With DD-PBE0 on HSE06 geometries, we obtain for a Sc–Nb defect pair (Sc_Zr–Nb_Zr) in baddeleyite (ZrO2) (charge +1, spin 1/2, about C1 symmetry, nucleus: Nb with 7 O at 1.87 to 2.32 Å, part of the defect, 4.27 Å from the atom with the most spin) (remark: transition-metal guests' couplings missed their lab check; a lower, rearranged state exists) an isotropic ⁹³Nb hyperfine coupling a of 0.06 MHz and an axial ⁹³Nb hyperfine coupling b (A∥ = a + 2b) of -0.14 MHz.